Computed values

With RPBE on rescaled r²SCAN geometries, we obtain for C at a vacancy trap on the N sublattice of Ta4N5 (tantalum nitride) in No. 87 (the lowest of the inequivalent N sites) (remark: not checked against measurements) a log10 of the vacancies per host atom needed to trap half of the C (100 °C) of -60.7, a log10 of the vacancies per host atom needed to trap half of the C (400 °C) of -33.9 and a log10 of the vacancies per host atom needed to trap half of the C (800 °C) of -21.4.
Calculations on F on S's site next to O on S's site in 2H-MoS2 in P63/mmc (2H polytype, at the measured lattice, charge 0, Cs symmetry) with HSE06 yield a mean distance from O to 3 Mo neighbours (for the defect's O) of 2.028 Å and a mean distance from F to 2 Mo neighbours (for the defect's F) of 2.137 Å.
With r²SCAN+rVV10, we obtain for the reaction AlMe3 → AlMe2* + Me* (dissociative adsorption) on bare Ta(110) (1.23 nm² cell) (remark: not checked against measurements) an adsorption energy before reaction (negative if bound) of -2.15 eV, a reaction energy (from the separated reactants to the product) of -2.92 eV and a reaction energy (from the separated reactants to the product, at the best site found) of -2.98 eV.
Calculations on an aluminum self-interstitial in wurtzite AlN in No. 186 (net spin 1 μB at charge +2 and 0 μB at charge +1) with HISS (remark: one charge is never the lowest (negative U); such values missed their lab check) yield a relaxation energy (charge +2, from the geometry of charge +1) of 1.39 eV, a Huang Rhys factor (charge +2, from the geometry of charge +1) of 39, an effective phonon energy (charge +2, along the +2/+1 configuration coordinate) of 32 meV, a relaxation energy (charge +1, from the geometry of charge +2) of 1.38 eV, a Huang Rhys factor (charge +1, from the geometry of charge +2) of 39 and an effective phonon energy (charge +1, along the +2/+1 configuration coordinate) of 32 meV.
With r²SCAN+rVV10 with PBEsol's Born charges and ε∞, we obtain for rock-salt MgO with 6 Be for Mg in 16 formula units (lowest arrangement found, stress-free, space group P1, pseudocubic axes a ≤ b ≤ c, single domain at 0 K and fixed strain) (remark: not checked against measurements; the rock-salt cell is probably only metastable; the rock-salt cell is far from its ideal form; r2SCAN+rVV10 misses the rise in permittivity seen in real (Be,Mg)O films) a permittivity between fields of ±1 MV/cm (along c) of 22.2, a polarization induced by 1 MV/cm (along c, in the stiffer sense) of 1.76 μC/cm², an energy density stored at 1 MV/cm (along c, in the stiffer sense) of 0.85 J/cm³, a polarization induced by 1 MV/cm (along c, in the softer sense) of 1.99 μC/cm² and an energy density stored at 1 MV/cm (along c, in the softer sense) of 1.04 J/cm³.
With r²SCAN on r²SCAN+rVV10 geometries, we obtain for a free-standing (111) film of 5 cation layers cut from cubic (Fm-3m) HfO2 (with 1 HF taken up on each face per 44 Å² cell) (remark: not checked against measurements) an energy of the crystal that it was cut from relative to the bulk monoclinic (P21/c) phase of 233.2 meV per cation.
With r2SCAN, we obtain for an interstitial iridium atom in α-Al2O3 in No. 167 (charge +3) (remark: metastable, as the same atoms form a lower defect) a Bader charge of Al (one atom 1.1 Å from the defect's centre) of 2.48 e, a Bader charge of O (mean over 3 atoms 1.7 Å from the defect's centre) of -1.52 e, a Bader charge of O (mean over 3 atoms 2.7 Å from the defect's centre) of -1.69 e, a Bader charge of O (mean over 3 atoms 2.8 Å from the defect's centre) of -1.41 e, a Bader charge of Al (mean over 3 atoms 3.1 Å from the defect's centre) of 2.51 e and a Bader charge of Al (one atom 3.4 Å from the defect's centre) of 2.49 e.
With BEEF-vdW on rev-vdW-DF2 geometries, we obtain for an ordered monolayer of the thiol C7H8S (R-SH → RS* + ½ H2, R = benzyl) on bare Al(111) substrate (3.63 molecules per nm², 1 per cell) (remark: not checked against measurements; a thicker slab binds a little more weakly) a reaction energy per molecule (from the uncoated surface and the gas, negative if favourable) of -1.33 eV.
With harmonic transition-state theory on optB88-vdW//rev-vdW-DF2, we obtain for HCHO(ads) → CH2(ads) + O(ads) on Ir(111) at a CO precoverage of 7.8 nm⁻² (1.03 nm² cell) (remark: the same calculation in rev-vdW-DF2 missed its lab check on clean surfaces' barriers; the layer rearranges into a higher form than its reference, and a lower one may exist) a log10 of the forward rate constant in s⁻¹ (200 °C) of 1.5, a log10 of the forward rate constant in s⁻¹ (300 °C) of 3.5, a log10 of the forward rate constant in s⁻¹ (400 °C) of 4.9, a log10 of the backward rate constant in s⁻¹ (300 °C, per site at unit coverages) of 4.7 and a log10 of the reaction probability per collision from the gas (300 °C, if the layer doesn't block it) of -8.4.
Calculations on a carbon dopant on a nitrogen site next to a nitrogen vacancy in beta-Si3N4 (on the N site with 3 Si neighbours at a mean 1.73 Å and the N site with 3 Si neighbours at a mean 1.74 Å, net spin 1 μB at charge -1 and 0 μB at charge -2, in a metastable form at charge -2) with r2SCAN (remark: the pair isn't bound at some charges; this method missed its lab check) yield a transition level above valence band (-1/-2) of 3.33 eV and a transition level below conduction band (-1/-2) of 1.66 eV.
Calculations on the 96 O atoms in a-InZnO (In:Zn = 2:1) (defect-free, quenched sample 5) with r2SCAN (remark: such values missed their lab check; a learned potential made the glass) yield a mean size of the quadrupole coupling C_Q of ¹⁷O (over all) of 2.75 MHz, a mean size of the quadrupole coupling C_Q of ¹⁷O (over the 19 bonded to 3 metals) of 4.46 MHz, a mean size of the quadrupole coupling C_Q of ¹⁷O (over the 74 bonded to 4 metals) of 2.32 MHz and a mean size of the quadrupole coupling C_Q of ¹⁷O (over the 3 bonded to 5 metals) of 2.48 MHz.
With LAK on r²SCAN geometries, we obtain for heavily Cd-doped 4H-SiC (P6_3mc) with 6.25% substitution on the C sublattice (3.0×10²¹ cm⁻³) (periodic array of neutral dopants, site beside 4 Si (hexagonal), at the undoped r2SCAN lattice, site symmetry 3m, no spin-orbit coupling) (remark: not checked against measurements) a calculated band gap of the undoped host of 3.008 eV.
With PBEsol, we obtain for a 2-atom Ru cluster on Si(111), with one H on each top Si atom (lowest form found, including any reaction with the surface) (remark: the same calculation in r2SCAN+rVV10 missed its lab check; an atom lies within the surface; the lowest form lies wholly beneath the top layer; it reacts with the surface, and a lower structure may well be missing) a binding energy per atom against isolated adatoms (positive if bound) of 0.40 eV, an energy per atom relative to the bulk metal of 1.09 eV and a binding energy per atom against free atoms (positive if bound) of 6.68 eV.
With r2SCAN, we obtain for an O atom (bonded to 1 Ga and 3 Zn; 3.78 Å from the defect) at an O vacancy holding two H (charge +2; as one H on metal and a hydroxyl; the missing O was bonded to 2 Ga and 1 Zn; nearest metals Ga at 1.8 Å, Zn at 2.2 Å, Ga at 2.9 Å, Zn at 3.1 Å and Ga at 3.2 Å) in amorphous Ga-Zn oxide (Ga:Zn = 1:1) (remark: not checked against measurements; a learned potential made the glass; without the cell's charged background, about 0.2 eV higher per unit of positive charge; with the core hole its sign may differ) an initial-state O 1s binding-energy shift (relative to its element's mean in the defect-free film) of 0.28 eV and an initial-state O 1s binding-energy shift (relative to the same atom without the defect) of 0.22 eV.
With r²SCAN+rVV10, we obtain for the reaction Si-OH + CH3OH → Si-OCH3 + H2O of one molecule with one Si-OH bond in amorphous SiO2 with one OH group to six Si (modelled as Si36O75H6) (at one 1.61 Å bond picked for a low transition state, with the attacked Si bonded to 4 O, and the leaving O to 1 H and 1 Si at an angle of 121° to the bond) (remark: not checked against measurements; the glass is a bond-switching model; includes a lasting rearrangement of the glass) an energy of the molecule beside the bond before it reacts (relative to the free gas and the empty glass) of -0.59 eV.
Calculations on an ordered monolayer of the amine C8H19N (R-NH2 → RNH2*, R = octyl) on bare tetragonal SrTiO3(001), SrO-ended (3.3 molecules per nm², 1 per cell) with BEEF-vdW on rev-vdW-DF2 geometries (remark: this kind of calculation missed its lab check; such changes were mostly too negative) yield a change in work function on coating (the step in the vacuum level, with no band bending) of 0.20 eV.
Calculations on the gas-phase dissociation PdCl2(cod)⁺ → PdCl2⁺ + cod (cod: 1,5-cyclooctadiene) with ωB97M-V//ωB97X-D3(BJ) (remark: not checked against measurements) yield a dissociation energy at 0 K of 4.68 eV.
Calculations on Ca-doped wurtzite Zn0.67Mg0.33O with Ca on 4.17% of cation sites (stress-free, one quasi-random Zn30Mg16Ca2O48 cell, uniform polarization reversal through the layered hexagonal structure) with PBEsol (remark: not checked against measurements) yield a switching barrier of 53.3 meV per formula unit, an energy of the reversed state relative to the start, with the dopants left in place of 0.4 meV per formula unit and a spontaneous polarization (half the charge switched along c) of 80.3 μC/cm².
Calculations on a surface In atom (bonded to 5 O; 1.5 Å below the adsorbate-free surface's top heavy atom) beside the adsorbed product of the step O-H* + Ta(NMe2)5 → O-Ta(NMe2)4* + HNMe2 on hydroxylated (111) surface of bixbyite-type In2O3 with a bridging OH coverage of 3.4 nm⁻² (coverage 0.56 per nm²) with r²SCAN+rVV10 (remark: the product may have lower forms) yield a shortest bond length In-O of 2.11 Å and a longest bond length In-O of 2.23 Å.
With LDA, we obtain for o-ZrO2 (Pca2₁, polar) ((101) film at +2% biaxial strain, lowest unconstrained path found for polarization reversal in 32 formula units) (remark: not checked against measurements; its saddle is one of uniform reversal) a switching barrier of 24.5 meV per formula unit.
Calculations on a fluorine dopant on an oxygen site next to an oxygen vacancy in hexagonal La2O3 (charge -3, spin 1, on the O site with 6 La at a mean 2.73 Å and the O site with 4 La at a mean 2.39 Å, about C1 symmetry, nucleus: F with 6 La at 2.64 to 2.95 Å and 1 O at 2.98 Å, part of the defect, 2.91 Å from the atom with the most spin) with HSE06 (remark: the ground state is unsure; in a test radical the isotropic part was over 25% off the all-electron value) yield a principal ¹⁹F hyperfine value (smallest in size) of 32.2 MHz, a principal ¹⁹F hyperfine value (middle in size) of 36.3 MHz, a principal ¹⁹F hyperfine value (largest in size) of 48.7 MHz and a core-polarization part of the isotropic ¹⁹F hyperfine coupling of -2.95 MHz.
Calculations on wurtzite ZnS with Mg on 33.3% of the cation sites (stress-free, one quasi-random Zn32Mg16S48 cell) with LDA (remark: not checked against measurements) yield a lattice constant a of 3.816 Å and a lattice constant c of 6.229 Å.
Calculations on O3(ads) → O2(ads) + O(ads) on Ru(0001) at a C2H5 precoverage of 2.9 nm⁻² (1.02 nm² cell) with harmonic transition-state theory on r²SCAN+rVV10//rev-vdW-DF2 (remark: the same calculation in rev-vdW-DF2 missed its lab check on clean surfaces' barriers; an adsorbed state may be short-lived; it may split as it lands; the layer rearranges into a higher form than its reference, and a lower one may exist; the search may have missed a lower arrangement of the layer; no saddle, as the path falls straight to the products; may be too fast, as any rise to the separated fragments isn't counted; a reactant or product has no intact minimum) yield a log10 of the backward rate constant in s⁻¹ (300 °C, per site at unit coverages) of -18.9.
With PBE0-D3(BJ) on r²SCAN+rVV10 geometries, we obtain for the reaction Si-O + CH3OH → Si-OCH3 + H-O of one molecule with one Si-O bond in amorphous HfSiO4 network (at one 1.6 Å bond picked for a low transition state, with the attacked Si bonded to 4 O, and the leaving O to 1 Si and 1 Hf at an angle of 151° to the bond) (remark: the same calculation in r2SCAN+rVV10 missed its lab check on reaction energies; a learned potential made the glass; other bonds change too; the search is unsure in glasses with a metal; the attacked bond doesn't fully break) a reaction energy (from the free gas and the empty glass, negative if favourable) of -0.30 eV.
Calculations on an interstitial iron atom in 4H-SiC with DD-RSH-CAM (remark: a lower state may be missing; less sure for a partly filled d or f shell; a charge may not be stable; this method missed its lab check) yield a transition level above valence band (+3/+2) of 0.12 eV and a transition level below conduction band (+3/+2) of 3.22 eV.
With DD-RSH-CAM, we obtain for an yttrium dopant on a hafnium site in ordered Hf0.5Zr0.5O2 in No. 4 (an ordered alloy) a displacement of the Y atom from the lattice site (charge +1) of 0.07 Å.
With HSE06, we obtain for a phosphorus dopant on a selenium site in zinc blende ZnSe (net spin 1 μB at charge 0 and 0 μB at charge -1) (remark: from an extrapolated curve; such barriers missed their lab check, and real ones can be far lower) a classical capture barrier from the configuration-coordinate curves (hole capture at charge -1) of 0.01 eV and a Marcus capture barrier (hole capture at charge -1) of 0.00 eV.
Calculations on the intermediate in the aqueous cleavage of the Ge-H bond of Ge(SiH3)3-H (a cluster model of SiGe) by OH⁻ with N(CH3)4⁺ (3 further explicit waters, etchant at 1 mol/L, its parts already together, direct path with no adduct; at this point: with the bond broken and a new group on the center) with ωB97M-V/SMD//B3LYP-D4 yield an intrinsic atomic orbital charge on the central Ge of 0.30 e, an intrinsic atomic orbital charge on the leaving H of -0.57 e and a Ge-O Wiberg bond order (new bond) of 0.74.
Calculations on the band of the O-C stretch of CH3 bonded to O (mixed with the Hf-O stretch of O bonded to C and Hf; the highest in wavenumber of 3 such; one mode per cell) at the reacting site before the step O-Hf(OMe)3* + H2S → O-Hf(OMe)2(SH)* + MeOH (earlier: Hf(OMe)4 monomer binds at O-H and loses OMe as MeOH) on α-cristobalite SiO2(101) surface with 4.9 single silanol groups per nm² (1.6 nm² cell) with r²SCAN+rVV10 (remark: not checked against measurements) yield an infrared intensity (per cell, field normal to the surface) of 160 km/mol.
With PBEsol on r²SCAN geometries, we obtain for substitutional manganese in Os in No. 194 (remark: not checked against measurements) a solution energy (against bulk Mn) of -0.16 eV.
Calculations on a B atom (in BCl2; bonded to 2 Cl, and to 2 O of the surface) of reacted BCl3 (split into BCl2 (on Ga and O) and Cl (on Ga)) on clean β-Ga2O3(010) slab (coverage 0.73 per nm²) with PBEsol ΔSCF on r²SCAN+rVV10 geometries (remark: its lab check passed, but had no case like this; the surface is metastable, as it has a lower form; other products may be lower) yield a core-level B 1s binding energy (from the vacuum level of the adsorbate-free surface, calibrated to one measured line) of 199.27 eV.
Calculations on *Si3H8 → *SiH3SiH2 + *SiH3 on CoSi(100) (Co/Si-terminated, Si precoverage 13.7 nm⁻²) (1.17 nm² cell) with harmonic transition-state theory on RPBE//rev-vdW-DF2 (remark: the reactant is unbound in this method, so this means little) yield a log10 of the forward rate constant in s⁻¹ (200 °C) of -0.8, a log10 of the forward rate constant in s⁻¹ (300 °C) of 1.5 and a log10 of the forward rate constant in s⁻¹ (400 °C) of 3.1.